Computed values

We ran transition-state theory on rev-vdW-DF2//r2SCAN+rVV10 on the reaction [C2H3O2]* + Ru(C6H6)(chd) → [C2H3O2]Ru(C6H6)* + chd (Ru(C6H6)(chd) = (benzene)(1,3-cyclohexadiene)ruthenium) at a full inhibitor layer of acetic acid (bound by AcOH + OH* → C2H3O2* + H2O; 0.7 per nm²) on methylated amorphous SiO2 (a model of SiOCH), with 2.8 Si-CH3 and 1.4 OH per nm² (1.45 nm² cell, gas at 10 Pa) (remark: not checked against measurements; from a constrained structure, not a true saddle; one patch of a glass that a learned potential made; the products lie above the transition state; the separated products may be too high; the slab may have a lower form; with estimated vibrations) and found that its log10 of the net turnover frequency in s⁻¹ at 150 °C, neglecting competing reactions is -34.3, its log10 of the net turnover frequency in s⁻¹ at 250 °C, neglecting competing reactions is -27.6 and its log10 of the net turnover frequency in s⁻¹ at 350 °C, neglecting competing reactions is -23.4.
When the reaction Hf(NMe2)4 → C8H23HfN4* + H* (by C-H scission; Hf(NMe2)4 = tetrakis(dimethylamido)hafnium) at a full inhibitor layer of (tert-butyl)(dimethylamino)dimethylsilane (bound by SiMe2(tBu)(NMe2) → SiC8H20N* + ½ H2; 2.0 per nm²), less one molecule per cell, on clean tungsten (110) surface (1.48 nm² supercell) is calculated with r2SCAN+rVV10 (remark: not checked against measurements), the ΔE_r for forming the adsorbed products from the non-interacting reactants is -2.77 eV.